First-principles data

formula	symmetry	case	method	remark	result	observed
Cl2IRbSn	P-1, no. 2	(110) surface, film 4.6 angstroms in thickness	HSE06 hybrid DFT	-	E_vac − E_CBM 2.0 eV	-
Zr2Ta3Ge4	P21/c	(010) surface, 10.4 Å film	DFT (PBEsol)	-	density of electronic states g(E) within roughly 0.2 eV on either side of the Fermi level 0.514 states/eV per atom	-
SSeSn	-	Sb_S defect in a sheet, 1 out of 12	HSE06 hybrid DFT	-	lattice parameter a 3.758 Å; lattice constant b 6.490 Å; thickness between the outermost atoms 3.606 Å; average bond length at the dopant site (3 nearest neighbors) 2.964 Å; change in the in-plane area per atom 0.668 %	-
IrNi5	P-62m	-	DFT-LDA	-	net magnetic moment μ 0.6 Bohr magnetons per atom	-
Al5Mn2	R-3m, no. 166	substitutional vanadium on the Mn site, 1 out of 8	DFT-LDA	doubtful	total spin magnetic moment of the cell 0.000 Bohr magnetons	-
As2Cd2CsRb	P4mm, no. 99	-	DFT (PBEsol)	-	C44 9.47 GPa; Voigt-Reuss-Hill Poisson ratio ν_VRH 0.237; polycrystalline longitudinal elastic wave velocity vl 2.695 km s⁻¹; speed of sound (shear waves, polycrystal) 1.583 km s⁻¹; Debye temperature from elastic wave velocities 168.6 K	-
potassium metatantalate	R-3, no. 148	neutral Li_i defect, 40-atom supercell, referenced to the pure elements	DFT (PBEsol)	-	E_form 0.5 eV	-
AsNi5Te2	I4/mmm, no. 139	nanosheet, 2 ML	HSE06+D3(BJ)	-	calculated bandgap energy 0.0 eV	-
MgRh3Ti2	P4/mmm, no. 123	-	HSE06 hybrid DFT	-	density of electronic states g(E) within roughly 0.4 eV on either side of the Fermi level 0.500 states/eV per atom	-
Al2MoTi	Imm2, no. 44	-	HSE06 hybrid DFT	-	density of electronic states g(E) within roughly 0.2 eV on either side of the Fermi level 0.455 states/eV per atom; average electron speed at the Fermi level 3.694 10⁵ m/s	-
CuIn4Pd2	R-3m, no. 166	(10-11) surface, film 7.3 angstroms in thickness	DFT (PBEsol)	-	density of electronic states g(E) within roughly 0.2 eV on either side of the Fermi level 0.443 states/eV per atom	-
AsHf2NiP	P6_3/mmc, no. 194	Pt_Ni defect, 1 out of 6	MACE-MPA-0 (machine-learned potential)	-	substitution energy 0.8 eV	-
Al8P5Sb3	Amm2, no. 38	S_P defect (site 1 of 4), 1 out of 20	r2SCAN meta-GGA	-	lattice parameter a 4.062 Å; lattice constant b 8.127 Å; unit-cell parameter c 22.80 Å; average bond length at the dopant site (4 nearest neighbors) 2.472 Å; relative variation of the volume per atom -0.186 %	-
Cs2Cu2SSe	Amm2, no. 38	neutral Cu_S defect, calculated in a cell of 36 atoms	MS-B86bl	-	total spin magnetic moment of the cell 1 Bohr magnetons; maximum atom-resolved spin moment 0.128 Bohr magnetons	-
carborundum	R3m, no. 160	nanosheet, 1-layer	r2SCAN+rVV10	-	IP 5.2 eV	SiC (cubic, F-43m): ionisation energy = 7 eV (photoemission threshold)
Ge2N8SiZr3	Imm2, no. 44	Nb_Zr defect (6-fold site), 1 out of 6	HSE06 hybrid DFT	-	substitution energy 1.4 eV	-
NbTi	Pm-3m, no. 221	(110) surface, film 13.7 angstroms in thickness	r2SCAN meta-GGA	-	mean NN distance 2.742 Å; slab thickness between the outermost nuclei 11.40 Å; minimum distance between any two atoms 2.672 Å	-
Mg5Ni3O8	R-3m, no. 166	neutral V_Mg defect (site 2 of 3), 32-atom supercell, referenced to the pure elements	vdW-DF-C09	doubtful: it includes the strain energy of another functional's geometry	E_form 6.5 eV	-
Cl2PtS2	C2/m, no. 12	nanosheet, 3 ML	HSE06+D3	-	cleaving energy 0.2 J m-2	-
AlCuPtZr	F-43m, no. 216	-	EAM (force field)	-	C11 114.5 GPa; C12 119.7 GPa; C44 42.84 GPa	-
Ni4ZnO5	C2/m	(100) surface, 12.8 Å film	HISS	not the ground state	net magnetic moment μ 0.7 Bohr magnetons per atom	-
Al2GaMg2	P2/m, no. 10	(001) surface, film 20.7 angstroms in thickness	r2SCAN meta-GGA	doubtful	density of electronic states g(E) within roughly 0.2 eV on either side of the Fermi level 0.383 states/eV per atom	-
CIrV2	R3m, no. 160	-	DFT (PBEsol)	without LO-TO splitting	ω_max(Γ) 753 1/cm	-
MgNiO7P2	C2, no. 5	As_O defect (site 1 of 4), 1 out of 21	WC	doubtful: it includes the strain energy of another functional's geometry	substitution energy 6.4 eV	-
As3InPd4Sr2	C222, no. 21	Pt_Pd defect (site 1 of 3), 1 out of 12	r2SCAN+rVV10	doubtful: it includes the strain energy of another functional's geometry	substitution energy 0.1 eV	-
Ag9Cu	P4/m, no. 83	(110) surface, film 9.0 angstroms in thickness	HISS	-	work function 4.1 eV	-
AsHf6Sb2	P-62m, no. 189	-	v2-sregTM	-	density of electronic states g(E) within roughly 0.2 eV on either side of the Fermi level 0.798 states/eV per atom	-
AlI4Tl	P2_1/c, no. 14	Se_I defect (site 1 of 4), 1 out of 16	DD-RSH-CAM	-	calculated widest gap in the density of states around EF 2.889 eV; calculated HOMO-LUMO energy gap ΔEHL 2.263 eV; total spin magnetic moment of the cell 1 Bohr magnetons; maximum atom-resolved spin moment 0.446 Bohr magnetons	-
Ta2Al	I4/mcm	-	HSE06 hybrid DFT	-	calculated bandgap energy 0.0 eV	Ta2Al (P42/mnm): band gap = 0 eV (metallic, no gap)
Au4Ag3	Immm	(010) surface, 10.2 Å film	DFT (PBEsol)	-	surface energy σ 1.2 J m-2	-
Al2GeMn	Cmcm, no. 63	-	HSE06 hybrid DFT	-	density of electronic states g(E) within roughly 0.2 eV on either side of the Fermi level 0.272 states/eV per atom; spin polarisation in the vicinity of the Fermi level -11.19 %; maximum atom-resolved spin moment 1.895 Bohr magnetons	-
AuCu3-type Sn3U	-	(111) surface, film 7.9 angstroms in thickness	r2SCAN+SOC	not the ground state; doubtful	density of electronic states g(E) within roughly 0.2 eV on either side of the Fermi level 0.542 states/eV per atom	-